Relaxed structures from a DFT study of these cases:
- a Si vacancy with N in place of C beside it near the interface of nitrided SiO2 on the polar faces of 4H-SiC
- a Si vacancy near the interface of nitrided SiO2 on the polar faces of 4H-SiC

They can include metastable forms and reference structures, such as a clean host or a free molecule. Learned potentials proposed many of the starting structures, and made any amorphous part.

A periodic cell (C82H3N14O62Si121, charge -1, net moment 2 μB), relaxed in HSE06:
282
Lattice="11.0972 0 0 -0.4268 11.089 0 -0.4669 -0.38 26.8402" pbc="T T T"
C 7.986 0.702 0.557
C 2.026 2.062 0.732
C 3.282 7.294 0.707
C 0.199 7.947 0.695
C 10.125 2.941 0.82
C 6.33 6.521 0.767
N 5.001 1.378 0.946
C 1.208 5.061 0.884
N 8.368 8.788 0.91
N 5.399 9.568 0.892
N 10.539 10.971 0.919
N 7.089 3.61 0.99
N 4.188 4.285 0.995
N 9.241 5.826 1.028
N 2.445 10.25 0.963
Si 9.726 1.135 1.331
Si 5.02 7.857 1.311
Si 10.04 9.289 1.319
Si 7.098 10.008 1.28
Si 1.572 0.325 1.382
Si 6.677 1.904 1.369
Si 3.756 2.59 1.389
Si 0.76 3.334 1.447
Si 2.94 5.519 1.446
Si 8.04 7.079 1.427
Si 1.986 8.552 1.353
Si 4.133 10.76 1.39
Si 8.768 4.138 1.454
Si 5.836 4.78 1.457
Si -0.168 6.252 1.486
C 9.677 1.135 3.228
C 4.986 7.776 3.217
C 1.984 8.499 3.244
C 10.119 9.24 3.225
C 7.122 10.031 3.2
C 1.571 0.38 3.264
C 6.706 1.857 3.253
C 3.707 2.591 3.276
C 0.74 3.335 3.308
C 8.823 4.089 3.313
C 5.849 4.832 3.316
C 2.876 5.567 3.307
C -0.127 6.291 3.331
C 7.971 7.059 3.295
C 4.134 10.736 3.269
Si 6.27 0.143 3.895
Si 3.277 0.87 3.913
Si 0.294 1.605 3.902
Si 8.4 2.354 3.905
Si 5.423 3.092 3.911
Si 2.448 3.832 3.927
Si 10.539 4.564 3.934
Si 7.549 5.331 3.939
Si 4.576 6.066 3.924
Si 1.584 6.788 3.924
Si 9.682 7.541 3.922
Si 6.691 8.301 3.879
Si 3.702 9.008 3.883
Si 0.714 9.741 3.892
Si 8.83 10.488 3.863
C 6.269 0.14 5.787
C 3.276 0.872 5.801
C 0.292 1.607 5.787
C 8.404 2.352 5.791
C 5.43 3.096 5.789
C 2.442 3.836 5.8
C 10.537 4.574 5.803
C 7.548 5.327 5.812
C 4.572 6.065 5.804
C 1.58 6.79 5.804
C 9.679 7.539 5.801
C 6.685 8.285 5.78
C 3.703 9.005 5.781
C 0.718 9.738 5.784
C 8.827 10.481 5.761
Si 1.565 0.368 6.426
Si 9.681 1.11 6.404
Si 6.698 1.861 6.428
Si 3.726 2.602 6.411
Si 0.725 3.342 6.406
Si 8.825 4.086 6.415
Si 5.843 4.825 6.434
Si 2.868 5.563 6.429
Si -0.136 6.307 6.419
Si 7.969 7.052 6.43
Si 4.985 7.787 6.434
Si 1.999 8.512 6.43
Si 10.108 9.26 6.423
Si 7.119 10.001 6.42
Si 4.135 10.732 6.423
C 1.554 0.361 8.321
C 9.677 1.105 8.273
C 6.695 1.865 8.31
C 3.737 2.604 8.27
C 0.721 3.347 8.267
C 8.819 4.091 8.28
C 5.838 4.822 8.315
C 2.871 5.561 8.302
C -0.142 6.314 8.289
C 7.97 7.046 8.315
C 4.981 7.782 8.319
C 1.996 8.51 8.311
C 10.108 9.261 8.306
C 7.116 9.996 8.306
C 4.133 10.733 8.305
Si 7.973 0.632 8.943
Si 2.028 2.095 8.858
Si 10.09 2.838 8.858
Si 7.123 3.594 8.942
Si 1.154 5.098 8.896
Si 9.26 5.808 8.936
Si 10.938 -0.113 8.967
Si 4.984 1.367 8.95
Si 4.134 4.32 8.962
Si 6.261 6.548 8.953
Si 3.275 7.282 8.97
Si 0.287 8.03 8.951
Si 8.401 8.773 8.951
Si 5.407 9.502 8.963
Si 2.426 10.233 8.963
C 2.106 2.287 10.646
C 10.091 2.811 10.7
N 10.311 10.924 10.713
C 7.97 0.641 10.831
C 4.986 1.37 10.844
C 7.137 3.599 10.829
C 1.146 5.135 10.754
C 9.267 5.798 10.829
C 6.267 6.547 10.841
C 8.406 8.769 10.837
C 2.558 10.101 10.802
C 4.151 4.327 10.867
C 3.268 7.262 10.871
C 0.265 8.057 10.85
C 5.416 9.49 10.859
Si 0.721 3.348 11.153
Si 9.72 1.107 11.401
Si 6.692 1.874 11.445
Si 8.87 4.053 11.431
Si 7.982 7.045 11.436
Si 10.109 9.328 11.449
Si 3.701 2.587 11.501
Si 5.863 4.824 11.48
Si 2.838 5.535 11.496
Si -0.133 6.304 11.488
Si 4.975 7.757 11.498
Si 1.968 8.506 11.513
Si 7.118 10.001 11.458
Si 4.131 10.743 11.502
C 0.741 3.314 12.871
C 9.752 1.156 13.286
C 6.691 1.886 13.312
C 8.909 4.049 13.34
C 8.002 7.059 13.297
C 7.117 10.012 13.344
C 3.689 2.611 13.406
C 5.908 4.833 13.389
C 2.823 5.505 13.425
C -0.132 6.26 13.428
C 4.968 7.724 13.416
C 1.96 8.491 13.392
C 10.128 9.333 13.36
C 4.134 10.72 13.39
C 1.586 0.435 13.852
Si 0.398 1.811 13.901
Si 8.434 2.346 13.89
Si 2.206 3.738 13.892
Si -0.365 4.38 13.887
Si 7.668 5.327 13.911
Si 9.686 7.598 13.937
Si 3.677 8.985 13.939
Si 8.825 10.558 13.925
Si 6.262 0.163 13.956
Si 5.428 3.129 13.993
Si 4.551 5.963 14.046
Si 6.701 8.266 13.962
Si 3.307 0.886 14.087
Si 1.561 6.731 14.079
Si 0.729 9.79 14.104
C 0.716 3.351 15.177
H 6.717 8.257 15.443
O 8.452 2.184 15.533
O 7.952 5.445 15.528
O 3.485 8.903 15.565
O 8.603 10.735 15.567
N 6.365 0.421 15.699
O 3.738 0.996 15.694
O 4.557 5.675 15.69
N 9.509 7.765 15.659
N 5.442 3.124 15.759
N 0.733 9.358 15.849
N 1.626 6.751 15.867
Si 7.987 0.758 16.171
Si 5.146 1.49 16.313
H 0.701 3.342 16.265
Si 2.126 8.393 16.288
Si 8.99 6.31 16.411
Si 5.031 4.501 16.724
O 10.343 5.421 16.708
Si -0.613 8.737 16.71
Si 0.602 6.222 17.174
O 6.122 5.187 17.722
O 8.232 6.766 17.738
O 0.009 7.635 17.745
O 7.985 0.882 17.756
O 3.939 3.928 17.828
O 2.593 8.363 17.819
O 9.776 9.657 17.847
O 5.013 1.557 17.939
Si 6.889 6.357 18.513
O 1.15 5.625 18.613
Si 4.032 2.587 18.741
O 5.981 7.688 18.685
O 0.296 0.641 18.814
O 2.562 1.945 18.922
Si 7.649 0.391 19.243
Si 10.024 10.465 19.212
Si 2.479 8.827 19.338
O 6.055 10.348 19.29
O 2.071 10.389 19.352
Si 1.746 0.719 19.533
Si 5.551 8.854 19.717
O 9.019 -0.236 19.785
O 7.446 5.827 19.93
Si 0.685 6.366 20.015
O 3.963 8.785 19.969
O 7.417 1.726 20.124
O 10.145 6.212 20.133
O 1.449 7.818 20.093
O 4.598 2.812 20.234
O -0.369 9.823 20.567
Si 8.806 5.513 20.744
O 8.921 3.885 20.842
O 1.45 0.867 21.137
O 6.23 8.482 21.128
Si 7.915 2.704 21.321
O 1.184 5.657 21.396
Si 5.124 2.618 21.74
Si 0.224 10.703 21.814
O 6.546 3.382 21.883
O 5.438 1.08 22.166
O 8.566 6.097 22.224
O 7.638 10.415 22.168
O 8.637 1.841 22.491
Si 6.626 9.212 22.492
O 10.546 0.098 22.758
O 4.002 3.123 22.772
O 1.265 9.942 22.799
Si 8.987 0.344 22.998
Si 1.288 5.778 22.996
O 5.344 9.822 23.253
O 7.343 8.146 23.424
Si 5.297 0.241 23.541
O 1.841 4.37 23.532
Si 7.731 6.595 23.489
O 2.329 6.919 23.46
O 6.396 5.703 23.689
O -0.095 6.109 23.755
O 3.741 0.215 23.889
Si 3.188 3.668 24.042
Si 2.038 10.372 24.16
O 8.64 0.029 24.567
O 4.575 7.324 24.676
O 6.157 0.866 24.783
O 4.191 4.693 24.788
Si 5.287 5.875 24.839
O 8.64 6.538 24.804
Si 2.981 7.529 24.796
O 2.551 9.06 24.925
O 1.518 0.151 25.13
O 2.646 2.549 25.077
Si 10.123 6.051 25.11
O -0.048 2.176 25.233
O 8.278 2.368 25.366
Si 7.614 0.865 25.521
O 9.972 4.474 25.489
Si 1.428 1.665 25.698
Si 9.736 2.916 25.847
O 2.541 6.725 26.141
O -0.303 7.144 26.141
O 6.098 5.892 26.225
H 0.782 4.685 26.635

A periodic cell (C82H3N14O62Si121, charge -2, net moment 1 μB), relaxed in HSE06:
282
Lattice="11.0972 0 0 -0.4268 11.089 0 -0.4669 -0.38 26.8402" pbc="T T T"
C 7.988 0.702 0.555
C 2.028 2.063 0.731
C 3.284 7.295 0.707
C 0.201 7.947 0.695
C 10.127 2.942 0.819
C 6.331 6.523 0.768
N 5.003 1.379 0.943
C 1.21 5.062 0.882
N 8.37 8.788 0.908
N 5.401 9.568 0.89
N 10.541 10.971 0.915
N 7.091 3.612 0.986
N 4.19 4.287 0.992
N 9.243 5.827 1.025
N 2.446 10.251 0.959
Si 9.728 1.134 1.334
Si 5.021 7.858 1.317
Si 10.042 9.289 1.323
Si 7.1 10.008 1.283
Si 1.574 0.325 1.385
Si 6.679 1.905 1.372
Si 3.758 2.591 1.392
Si 0.762 3.335 1.45
Si 2.942 5.519 1.449
Si 8.041 7.079 1.43
Si 1.988 8.552 1.356
Si 4.135 10.76 1.393
Si 8.77 4.14 1.458
Si 5.838 4.781 1.459
Si -0.166 6.253 1.49
C 9.679 1.135 3.226
C 4.987 7.776 3.217
C 1.987 8.499 3.242
C 10.12 9.241 3.223
C 7.124 10.032 3.199
C 1.573 0.381 3.261
C 6.708 1.858 3.251
C 3.709 2.593 3.274
C 0.742 3.336 3.306
C 8.825 4.091 3.313
C 5.851 4.834 3.314
C 2.878 5.568 3.306
C -0.125 6.292 3.33
C 7.973 7.06 3.294
C 4.137 10.736 3.267
Si 6.272 0.144 3.899
Si 3.279 0.871 3.916
Si 0.296 1.606 3.906
Si 8.403 2.355 3.91
Si 5.425 3.093 3.914
Si 2.45 3.833 3.932
Si 10.541 4.565 3.939
Si 7.551 5.332 3.944
Si 4.577 6.066 3.929
Si 1.586 6.788 3.928
Si 9.684 7.541 3.927
Si 6.693 8.301 3.884
Si 3.704 9.009 3.887
Si 0.716 9.741 3.894
Si 8.833 10.489 3.867
C 6.272 0.142 5.785
C 3.278 0.873 5.796
C 0.293 1.608 5.782
C 8.407 2.353 5.79
C 5.433 3.097 5.785
C 2.444 3.836 5.8
C 10.54 4.575 5.802
C 7.55 5.328 5.812
C 4.574 6.066 5.805
C 1.582 6.79 5.804
C 9.681 7.54 5.801
C 6.687 8.286 5.781
C 3.705 9.007 5.78
C 0.719 9.737 5.777
C 8.829 10.482 5.761
Si 1.567 0.37 6.431
Si 9.685 1.112 6.41
Si 6.701 1.864 6.433
Si 3.729 2.601 6.42
Si 0.728 3.339 6.418
Si 8.829 4.087 6.421
Si 5.844 4.824 6.441
Si 2.869 5.561 6.438
Si -0.133 6.306 6.427
Si 7.972 7.053 6.436
Si 4.985 7.788 6.439
Si 2 8.513 6.435
Si 10.112 9.261 6.428
Si 7.121 10.003 6.425
Si 4.136 10.735 6.427
C 1.558 0.366 8.305
C 9.682 1.107 8.274
C 6.7 1.867 8.309
C 3.743 2.602 8.263
C 0.722 3.344 8.266
C 8.822 4.093 8.281
C 5.838 4.824 8.317
C 2.871 5.56 8.305
C -0.139 6.314 8.291
C 7.972 7.049 8.315
C 4.982 7.784 8.32
C 1.997 8.512 8.309
C 10.11 9.263 8.307
C 7.118 9.998 8.307
C 4.136 10.736 8.301
Si 7.978 0.636 8.948
Si 2.04 2.101 8.912
Si 10.1 2.84 8.866
Si 7.125 3.596 8.946
Si 1.155 5.088 8.91
Si 9.263 5.809 8.939
Si -0.145 -0.107 8.972
Si 4.983 1.372 8.952
Si 4.13 4.311 8.976
Si 6.261 6.549 8.957
Si 3.272 7.283 8.975
Si 0.289 8.032 8.955
Si 8.404 8.776 8.955
Si 5.405 9.507 8.967
Si 2.423 10.246 8.961
C 2.094 2.207 10.662
C 10.098 2.815 10.703
N 10.302 10.918 10.712
C 7.973 0.646 10.832
C 4.988 1.379 10.84
C 7.141 3.605 10.83
C 1.141 5.133 10.759
C 9.267 5.802 10.829
C 6.269 6.554 10.842
C 8.405 8.771 10.84
C 2.557 10.109 10.792
C 4.162 4.333 10.874
C 3.266 7.269 10.873
C 0.263 8.061 10.851
C 5.415 9.497 10.861
Si 0.772 3.299 11.139
Si 9.729 1.114 11.4
Si 6.687 1.879 11.441
Si 8.88 4.052 11.429
Si 7.983 7.048 11.436
Si 3.648 2.578 11.469
Si 5.861 4.829 11.478
Si 2.836 5.53 11.49
Si -0.127 6.302 11.483
Si 4.973 7.763 11.496
Si 1.965 8.518 11.513
Si 10.108 9.331 11.452
Si 7.117 10.008 11.457
Si 4.122 10.757 11.495
C 0.738 3.317 12.864
C 9.75 1.16 13.286
C 6.688 1.89 13.311
C 8.908 4.053 13.339
C 8 7.06 13.3
C 7.114 10.017 13.344
C 3.679 2.61 13.402
C 5.906 4.836 13.388
C 2.821 5.508 13.424
C -0.135 6.264 13.425
C 4.965 7.729 13.415
C 1.954 8.498 13.397
C 10.125 9.334 13.366
C 4.123 10.726 13.391
Si 6.254 0.167 13.948
C 1.569 0.438 13.907
Si 0.407 1.811 13.907
Si 8.434 2.349 13.884
Si 2.201 3.737 13.886
Si -0.361 4.379 13.876
Si 7.664 5.326 13.906
Si 9.686 7.598 13.935
Si 3.671 8.991 13.937
Si 8.826 10.563 13.922
Si 5.412 3.128 13.979
Si 4.547 5.966 14.039
Si 6.698 8.27 13.958
Si 3.281 0.89 14.095
Si 1.558 6.731 14.071
Si 0.726 9.811 14.119
C 0.712 3.368 15.177
H 6.716 8.26 15.44
O 8.45 2.188 15.531
O 7.942 5.441 15.529
O 3.485 8.893 15.567
O 8.603 10.734 15.569
N 6.367 0.422 15.698
O 3.745 0.999 15.703
O 4.559 5.682 15.69
N 9.51 7.754 15.663
N 5.443 3.128 15.754
N 1.622 6.738 15.868
N 0.732 9.339 15.866
Si 7.988 0.76 16.16
Si 5.151 1.495 16.305
H 0.695 3.37 16.265
Si 2.125 8.38 16.283
Si 8.985 6.301 16.407
Si 5.027 4.501 16.712
O 10.331 5.41 16.724
Si -0.611 8.719 16.716
Si 0.597 6.208 17.168
O 6.112 5.182 17.729
O 8.228 6.758 17.739
O 7.99 0.882 17.751
O 3.935 3.929 17.824
O 0.005 7.616 17.759
O 2.599 8.343 17.819
O 5.027 1.563 17.938
O 9.771 9.638 17.857
Si 6.884 6.352 18.507
O 1.148 5.612 18.614
Si 4.034 2.586 18.728
O 5.979 7.686 18.686
O 0.294 0.634 18.813
O 2.567 1.936 18.915
Si 7.65 0.392 19.232
Si 10.02 10.459 19.209
Si 2.479 8.817 19.329
O 6.056 10.347 19.289
O 2.067 10.378 19.348
Si 1.748 0.712 19.522
Si 5.549 8.854 19.713
O 9.018 -0.233 19.786
O 7.439 5.826 19.931
Si 0.681 6.364 20.005
O 3.962 8.786 19.971
O 7.413 1.723 20.12
O 10.141 6.211 20.135
O 1.45 7.812 20.096
O 4.59 2.811 20.23
O -0.375 9.821 20.571
Si 8.801 5.513 20.739
O 8.917 3.884 20.84
O 1.454 0.864 21.128
O 6.228 8.482 21.127
Si 7.91 2.702 21.314
O 1.177 5.656 21.393
Si 5.119 2.617 21.732
Si 0.224 10.705 21.809
O 6.542 3.38 21.878
O 5.436 1.08 22.163
O 8.563 6.095 22.223
O 7.645 10.408 22.169
O 8.63 1.84 22.487
Si 6.627 9.21 22.489
O 10.549 0.108 22.755
O 4 3.121 22.769
O 1.264 9.946 22.798
Si 8.988 0.345 22.997
Si 1.283 5.778 22.991
O 5.347 9.825 23.251
O 7.338 8.141 23.423
Si 5.299 0.243 23.539
O 1.84 4.372 23.528
Si 7.73 6.592 23.488
O 2.323 6.921 23.457
O 6.396 5.698 23.689
O -0.098 6.107 23.753
O 3.743 0.215 23.887
Si 3.186 3.668 24.039
Si 2.038 10.374 24.159
O 8.641 0.03 24.565
O 4.573 7.322 24.659
O 6.16 0.869 24.779
O 4.191 4.693 24.782
Si 5.285 5.875 24.837
O 8.64 6.538 24.802
Si 2.98 7.528 24.792
O 2.552 9.06 24.919
O 1.518 0.153 25.127
O 2.644 2.549 25.071
Si 10.123 6.05 25.113
O -0.047 2.176 25.232
O 8.281 2.367 25.363
Si 7.617 0.865 25.524
O 9.971 4.473 25.484
Si 1.429 1.666 25.701
Si 9.737 2.915 25.85
O 2.548 6.726 26.138
O -0.302 7.145 26.138
O 6.094 5.9 26.223
H 0.784 4.687 26.634

A periodic cell (C82H3N14O62Si121, charge -3), relaxed in HSE06:
282
Lattice="11.0972 0 0 -0.4268 11.089 0 -0.4669 -0.38 26.8402" pbc="T T T"
C 7.988 0.702 0.556
C 2.028 2.063 0.731
C 3.285 7.295 0.71
C 0.201 7.947 0.697
C 10.127 2.942 0.82
C 6.33 6.524 0.771
N 5.003 1.379 0.941
C 1.21 5.062 0.881
N 8.37 8.787 0.907
N 5.401 9.567 0.889
N 10.541 10.971 0.913
N 7.09 3.612 0.984
N 4.19 4.287 0.99
N 9.243 5.827 1.022
N 2.446 10.25 0.957
Si 9.728 1.133 1.339
Si 5.021 7.858 1.324
Si 10.041 9.289 1.329
Si 7.099 10.006 1.29
Si 1.574 0.324 1.39
Si 6.678 1.906 1.376
Si 3.759 2.591 1.397
Si 8.041 7.079 1.435
Si 1.988 8.552 1.361
Si 4.135 10.76 1.398
Si 0.762 3.336 1.454
Si 8.769 4.14 1.462
Si 5.837 4.781 1.464
Si 2.941 5.519 1.454
Si -0.166 6.253 1.494
C 9.678 1.135 3.225
C 4.987 7.776 3.22
C 1.987 8.499 3.242
C 10.12 9.241 3.223
C 7.124 10.032 3.2
C 1.573 0.381 3.26
C 6.708 1.858 3.251
C 3.709 2.592 3.273
C 0.742 3.337 3.305
C 8.824 4.091 3.312
C 5.851 4.834 3.314
C 2.878 5.568 3.306
C -0.126 6.293 3.329
C 7.972 7.06 3.295
C 4.137 10.736 3.267
Si 6.272 0.144 3.905
Si 3.279 0.87 3.922
Si 0.296 1.605 3.911
Si 8.402 2.355 3.915
Si 5.425 3.093 3.92
Si 2.45 3.833 3.938
Si 10.541 4.566 3.943
Si 7.55 5.332 3.949
Si 4.577 6.066 3.937
Si 1.586 6.788 3.935
Si 9.684 7.542 3.933
Si 6.692 8.301 3.892
Si 3.703 9.009 3.896
Si 0.717 9.742 3.901
Si 8.832 10.489 3.874
C 6.271 0.141 5.786
C 3.279 0.872 5.795
C 0.294 1.607 5.78
C 8.407 2.353 5.79
C 5.433 3.097 5.785
C 2.444 3.836 5.799
C 10.539 4.576 5.8
C 7.549 5.329 5.813
C 4.573 6.066 5.808
C 1.582 6.789 5.804
C 9.681 7.541 5.802
C 6.686 8.286 5.783
C 3.704 9.006 5.782
C 0.72 9.738 5.777
C 8.829 10.482 5.762
Si 1.57 0.369 6.447
Si 9.687 1.113 6.416
Si 6.7 1.862 6.439
Si 3.728 2.598 6.426
Si 0.726 3.339 6.421
Si 8.828 4.087 6.426
Si 5.843 4.824 6.449
Si 2.868 5.56 6.447
Si -0.133 6.306 6.434
Si 7.972 7.054 6.443
Si 4.983 7.789 6.45
Si 1.999 8.514 6.448
Si 10.114 9.263 6.436
Si 7.121 10.003 6.434
Si 4.133 10.734 6.442
C 1.567 0.364 8.304
C 9.683 1.107 8.275
C 6.699 1.866 8.31
C 3.743 2.599 8.26
C 0.717 3.346 8.261
C 8.819 4.094 8.282
C 5.836 4.823 8.32
C 2.871 5.558 8.308
C -0.14 6.314 8.292
C 7.972 7.05 8.317
C 4.98 7.784 8.324
C 1.994 8.509 8.308
C 10.113 9.266 8.307
C 7.118 9.997 8.31
C 4.135 10.735 8.302
Si 2.034 2.101 8.918
Si 10.1 2.841 8.868
Si 7.123 3.595 8.949
Si 1.155 5.086 8.916
Si 9.264 5.81 8.943
Si -0.13 -0.101 8.976
Si 7.979 0.635 8.951
Si 4.977 1.364 8.957
Si 4.125 4.304 8.984
Si 6.26 6.55 8.962
Si 3.268 7.286 8.992
Si 0.295 8.034 8.96
Si 8.409 8.78 8.96
Si 5.398 9.509 8.983
Si 2.428 10.232 9.028
C 2.086 2.253 10.651
C 10.097 2.821 10.703
N 10.294 10.926 10.709
C 7.973 0.647 10.834
C 4.982 1.364 10.839
C 7.141 3.6 10.831
C 1.137 5.145 10.763
C 9.269 5.803 10.83
C 6.277 6.552 10.844
C 0.275 8.063 10.85
C 8.421 8.771 10.842
C 2.536 10.111 10.8
C 4.17 4.32 10.878
C 3.273 7.237 10.882
C 5.438 9.493 10.869
Si 0.773 3.315 11.137
Si 9.729 1.119 11.396
Si 6.675 1.87 11.437
Si 8.878 4.053 11.426
Si 7.988 7.051 11.434
Si 10.13 9.336 11.446
Si 3.641 2.567 11.46
Si 5.862 4.827 11.475
Si 2.844 5.521 11.487
Si -0.122 6.316 11.478
Si 4.972 7.763 11.489
Si 2.001 8.551 11.48
Si 7.125 10.002 11.456
Si 4.074 10.721 11.466
C 0.734 3.323 12.864
C 9.749 1.164 13.285
C 6.685 1.888 13.309
C 8.906 4.056 13.339
C 8.003 7.062 13.3
C 7.121 10.017 13.346
C 3.676 2.608 13.402
C 5.907 4.835 13.389
C 2.823 5.504 13.425
C -0.135 6.268 13.424
C 4.968 7.728 13.414
C 1.959 8.498 13.393
C 10.131 9.337 13.365
C 4.121 10.722 13.387
Si 6.248 0.161 13.936
C 1.561 0.447 13.936
Si 0.406 1.816 13.908
Si 8.431 2.351 13.877
Si 2.2 3.738 13.883
Si -0.361 4.386 13.874
Si 7.663 5.328 13.902
Si 9.691 7.602 13.928
Si 3.672 8.992 13.931
Si 8.831 10.565 13.917
Si 5.408 3.125 13.97
Si 4.547 5.968 14.032
Si 6.699 8.271 13.954
Si 3.279 0.885 14.089
Si 1.563 6.736 14.056
Si 0.735 9.813 14.106
C 0.709 3.379 15.177
H 6.721 8.256 15.437
O 8.447 2.192 15.529
O 7.938 5.444 15.53
O 3.497 8.883 15.568
O 8.611 10.736 15.569
N 6.37 0.418 15.694
O 3.747 0.997 15.704
O 4.563 5.684 15.691
N 9.515 7.755 15.663
N 5.445 3.126 15.753
N 1.621 6.733 15.866
N 0.74 9.336 15.866
Si 7.99 0.761 16.148
Si 5.155 1.491 16.295
H 0.693 3.381 16.267
Si 2.131 8.374 16.269
Si 8.984 6.305 16.401
Si 5.028 4.498 16.702
O 10.324 5.41 16.735
Si -0.601 8.716 16.71
Si 0.597 6.207 17.159
O 7.995 0.882 17.744
O 6.11 5.176 17.732
O 8.225 6.762 17.737
O 3.936 3.929 17.823
O 0.006 7.613 17.764
O 2.601 8.336 17.814
O 5.032 1.561 17.936
O 9.778 9.634 17.858
Si 6.882 6.351 18.499
O 1.147 5.61 18.613
Si 4.037 2.583 18.717
O 5.973 7.682 18.687
O 0.287 0.64 18.819
O 2.568 1.934 18.912
Si 7.65 0.391 19.22
Si 10.018 10.458 19.204
Si 2.477 8.816 19.317
O 6.056 10.346 19.285
O 2.059 10.376 19.341
Si 1.747 0.712 19.515
Si 5.545 8.855 19.706
O 9.015 -0.235 19.784
O 7.435 5.829 19.929
Si 0.678 6.368 19.995
O 3.958 8.792 19.969
O 7.411 1.719 20.115
O 10.137 6.214 20.135
O 1.451 7.814 20.096
O 4.586 2.805 20.227
O -0.378 9.823 20.572
Si 8.797 5.514 20.732
O 8.914 3.883 20.834
O 1.459 0.864 21.125
O 6.222 8.486 21.124
Si 7.907 2.699 21.306
O 1.171 5.661 21.389
Si 5.117 2.613 21.726
Si 0.224 10.708 21.805
O 6.54 3.378 21.872
O 5.437 1.078 22.162
O 8.56 6.087 22.221
O 7.649 10.405 22.17
O 8.628 1.84 22.482
Si 6.627 9.209 22.485
O 10.55 0.114 22.753
O 4 3.118 22.767
O 1.262 9.948 22.797
Si 8.988 0.347 22.996
Si 1.279 5.78 22.986
O 5.35 9.825 23.252
O 7.335 8.136 23.416
Si 5.301 0.244 23.54
O 1.842 4.373 23.518
Si 7.729 6.587 23.486
O 2.317 6.922 23.456
O 6.396 5.694 23.69
O -0.1 6.105 23.754
O 3.744 0.216 23.884
Si 3.184 3.667 24.034
Si 2.038 10.376 24.157
O 8.64 0.031 24.563
O 4.571 7.321 24.646
O 6.162 0.87 24.778
O 4.188 4.692 24.777
Si 5.283 5.875 24.837
O 8.64 6.537 24.798
Si 2.978 7.528 24.791
O 2.554 9.062 24.913
O 1.519 0.155 25.124
O 2.639 2.549 25.065
Si 10.122 6.049 25.116
O -0.048 2.176 25.23
O 8.282 2.366 25.361
Si 7.618 0.864 25.529
O 9.969 4.471 25.479
Si 1.427 1.667 25.705
Si 9.737 2.914 25.854
O 2.552 6.727 26.137
O -0.303 7.145 26.137
O 6.088 5.905 26.222
H 0.785 4.688 26.633
